HISS predicts that an In dangling bond (backed by two As and two O) with Si in place of the In near the interface of Al2O3 on In-terminated InAs(001) (1.0 Å into the InAs from interface 1, the upper cation-terminated (001) face of InAs against Al2O3) (remark: one site in one model; one charge is only metastable; the same calculation in HSE06 missed its lab check) has a defect transition level (+2/+1) above EV of InAs of 1.23 eV.

TASK predicts that an In vacancy close to the interface between HfO₂ and the In-terminated InAs(001) surface (0.2 Å into the InAs from interface 2, the lower cation-terminated (001) face of InAs against HfO2, at a site bonded to 2 As + 3 O) (remark: one site in one model; one charge is only metastable; includes a wider rearrangement of the stack; the defect moves or rebonds away from this site; not converged with the cell's size; the same calculation in HSE06 missed its lab check) has a defect transition level (-2/-3) above EV of InAs of 0.65 eV.